monoclinic zinc metasilicate pyroxene (absolute temperature 600 K) was studied in r2SCAN, where its 100 × F_cubic/F_harmonic at classical thermal displacements equals 19, its 100 × τ_4ph⁻¹/τ_total⁻¹ for heat-carrying modes equals 28 and its coherences' conductivity κC as a percentage of total lattice thermal conductivity equals 40.
Within r2SCAN, Ba3Al4O9 [P-1, No. 2] (absolute temperature 600 K) is found to have a 100 × F_cubic/F_harmonic at classical thermal displacements of 22, a 100 × τ_4ph⁻¹/τ_total⁻¹ for heat-carrying modes of 17 and a coherences' conductivity κC as a percentage of total lattice thermal conductivity of 36.
triclinic ruthenium tetraphosphide (absolute temperature 300 K) was studied in r2SCAN, where its 100 × F_cubic/F_harmonic at classical thermal displacements equals 11, its 100 × τ_4ph⁻¹/τ_total⁻¹ for heat-carrying modes equals 2 and its coherences' conductivity κC as a percentage of total lattice thermal conductivity equals 0.00.
Within r2SCAN, CuRhGeS4 [Imma] (at 600 K) is found to have a 100 × F_cubic/F_harmonic at classical thermal displacements of 21, a 100 × τ_4ph⁻¹/τ_total⁻¹ for heat-carrying modes of 12 and a coherences' conductivity κC as a percentage of total lattice thermal conductivity of 5.